Calculations on HfV2B6 (P6/mmm) with r²SCAN yield a calculated energy gap of 0.00 eV.
With HSE12s, we obtain for a (100)-oriented Ti2VO6 surface (Pnnm) (thickness t = 7.0 Å) a calculated energy gap of 3.20 eV.
With DD-RSH-CAM, we obtain for ZnGaAlO4 (Imma) a calculated energy gap of 6.67 eV.
With HISS, we obtain for a (010)-oriented TlInF3 surface (C2/m) (thickness t = 8.7 Å) a calculated energy gap of 3.61 eV.